Computed values

Cu6SbAsS8 (space group Pm, #6)
functional: PBE
min. Cu–1NN distance: 2.286 Å
maximum distance from Cu to its first-shell neighbors: 2.334 Å

Sn4Cu3Au4Pd (space group C2/m, #12)
functional: r²SCAN
min. Cu–1NN distance: 2.653 Å
maximum distance from Cu to its first-shell neighbors: 2.922 Å

In3Cu5O4 (space group C2)
functional: PBE
min. Cu–1NN distance: 1.838 Å
maximum distance from Cu to its first-shell neighbors: 1.865 Å

Sn3CuAu2 (space group C2/m, #12)
functional: PBEsol
min. Cu–1NN distance: 2.678 Å
maximum distance from Cu to its first-shell neighbors: 2.736 Å

Sn2Cu3Ag3 (space group Pmm2, #25), +1.5% biaxial strain in the (001) plane
functional: PBEsol
remark: doubtful
min. Cu–1NN distance: 2.697 Å

2H-copper indium oxide
functional: PBEsol
remark: doubtful
min. Cu–1NN distance: 1.837 Å
maximum distance from Cu to its first-shell neighbors: 1.837 Å

TaCu3Te3Se (space group R3m, #160), -1.2% biaxial strain in the (10-10) plane
functional: PBEsol
remark: doubtful
min. Cu–1NN distance: 2.417 Å
out-of-plane strain ε⊥ for the (10-10) orientation: 0.804 %

Sn2Cu5Pd (space group Pm, #6)
functional: r²SCAN
min. Cu–1NN distance: 2.573 Å
maximum distance from Cu to its first-shell neighbors: 2.939 Å

GaCuBr4 (space group C2/m, #12)
functional: PBE+D3(BJ)
min. Cu–1NN distance: 2.632 Å
maximum distance from Cu to its first-shell neighbors: 2.649 Å

Al3CuNi2 (space group Pm, #6)
functional: PBEsol
min. Cu–1NN distance: 2.489 Å
maximum distance from Cu to its first-shell neighbors: 2.788 Å

CuCdO2 (space group R3m, #160), +1% uniaxial strain along [0001]
functional: PBE
remark: doubtful
min. Cu–1NN distance: 1.976 Å
avg. transverse strain εT: -0.416 %

In2CuSn (space group C2/m)
functional: PBEsol
min. Cu–1NN distance: 2.677 Å
maximum distance from Cu to its first-shell neighbors: 2.703 Å

CuVCl2F (space group C2/m, #12)
functional: r²SCAN
min. Cu–1NN distance: 2.405 Å
maximum distance from Cu to its first-shell neighbors: 2.405 Å

PbCu2O2 (space group C2/c, #15)
functional: PBE
min. Cu–1NN distance: 1.874 Å
maximum distance from Cu to its first-shell neighbors: 1.879 Å

NbMoCu3Al3 (space group Pm)
functional: PBE
min. Cu–1NN distance: 2.571 Å
maximum distance from Cu to its first-shell neighbors: 2.937 Å

Al4Cu3NiTi4 (space group Pm, #6)
functional: PBE
min. Cu–1NN distance: 2.405 Å
maximum distance from Cu to its first-shell neighbors: 2.917 Å